DFT results

AFQMC predicts that MoMg3O6 in R3, rhombohedral has a cohesive energy of 5.368 eV/atom.
AFQMC gives Mg2BaP2 in I4/mmm, tetragonal a cohesive energy of 3.504 eV/atom.